First-principles data

DFT (r2SCAN) gives Al₃SbAs₂ [P-3m1] a formation energy of -0.2 eV/atom. OFR2 gives BaZn2Al [Cmcm] (remark: doubtful: it includes the strain energy of another functional's geometry) a formation energy of -0.2 eV/atom. RPA@r2SCAN gives RhNi [I4₁/amd] a formation energy of 0.0 eV/atom. hybrid DFT (HSE06) gives NbWCo₃ [Cc] (remark: doubtful: it includes the strain energy of another functional's geometry) a formation energy of 0.4 eV/atom. DFT (r2SCAN) gives W₂TiS₆ [P-6m2] (remark: doubtful: it includes the strain energy of another functional's geometry) a formation energy of -1.1 eV/atom. hybrid DFT (HSE06) gives double perovskite Ba₂MgMoO₆ a formation energy of -2.7 eV/atom. hybrid DFT (HSE06) gives GaScAl₂N₄ [I-4m2] a formation energy of -1.2 eV/atom. MACE-MPA-0 (machine-learned potential) gives NbW2S5Se [P3m1] (remark: doubtful: it includes the strain energy of another functional's geometry) a formation energy of -0.6 eV/atom. DFT (r2SCAN) gives CsKGe₂As₂ [P3m1] a formation energy of -0.4 eV/atom. DFT (r2SCAN) gives Ba₂AuO₂Br [R-3m] a formation energy of -2.3 eV/atom. MACE-MPA-0 (machine-learned potential) predicts that SnPbSSe [P2/m] has a formation energy of -0.5 eV/atom. MACE-MPA-0 (machine-learned potential) predicts that CrPt₉Cu₂ [P4/mmm] has a formation energy of -0.2 eV/atom. hybrid DFT (HSE06) gives CaMg₂NiSe₄ [Fmmm] a formation energy of -1.3 eV/atom. hybrid DFT (HSE06) predicts that CrMoB2 [Amm2] (remark: doubtful: it includes the strain energy of another functional's geometry) has a formation energy of -0.2 eV/atom. DFT (r2SCAN) gives MnZn₂InN [P4/mmm] a formation energy of 0.1 eV/atom. DFT (r2SCAN) gives InGaAl4N2P4 [Cm] a formation energy of -0.7 eV/atom. hybrid DFT (HSE06) predicts that Mo₄IrRhCo₂ [P4/mmm] has a formation energy of 0.1 eV/atom. WC gives NiAgAl₄ [P4/mmm] (remark: doubtful: it includes the strain energy of another functional's geometry) a formation energy of -0.2 eV/atom. PET-MAD-S 1.6 (machine-learned potential) gives TaNbReS6 [Cm] (remark: doubtful: it includes the strain energy of another functional's geometry) a formation energy of -1.0 eV/atom. BLYP predicts that Ca₂Fe₂N₃ [C2/m] (remark: doubtful: it includes the strain energy of another functional's geometry) has a formation energy of -0.7 eV/atom. SCAN gives Y2Sc2BiTe3 [Cmmm] (remark: doubtful: it includes the strain energy of another functional's geometry) a formation energy of -1.2 eV/atom. PBEsol+SOC predicts that CdZr2Mo [P4/mmm] (remark: doubtful: it includes the strain energy of another functional's geometry) has a formation energy of -0.1 eV/atom. WC predicts that Sc6ZrTiO2 [Cm] (remark: doubtful: it includes the strain energy of another functional's geometry) has a formation energy of -1.3 eV/atom. MACE-MPA-0 (machine-learned potential) gives Sr₄Bi₂Se [I4/mmm] a formation energy of -1.1 eV/atom. DFT (LDA) gives Mn5Co3PtNi [P4mm] (remark: doubtful: it includes the strain energy of another functional's geometry) a formation energy of 0.1 eV/atom. PET-MAD-S 1.6 (machine-learned potential) predicts that RbKCu4Cl4I2 [Pm] has a formation energy of -1.1 eV/atom. r2SCAN-L gives VMnCo₆ [P-6m2] (remark: doubtful: it includes the strain energy of another functional's geometry) a formation energy of 0.0 eV/atom. DFT (LDA) gives SnSi₂ [P6/mmm] (remark: doubtful: it includes the strain energy of another functional's geometry) a formation energy of 0.4 eV/atom. DFT-PBEsol gives RhSb2 [P21/c] (remark: doubtful: it includes the strain energy of another functional's geometry) a formation energy of -0.4 eV/atom. hybrid DFT (HSE06) predicts that C₁₀H₈I₂N₂Ni [C2/c] (remark: doubtful: it includes the strain energy of another functional's geometry) has a formation energy of -0.1 eV/atom. hybrid DFT (HSE06) gives BaCaMg₄Sb₄ [Cmmm] a formation energy of -0.8 eV/atom. OFR2 gives Cd₃BeTe₄ [R3m] (remark: doubtful: it includes the strain energy of another functional's geometry) a formation energy of -0.4 eV/atom.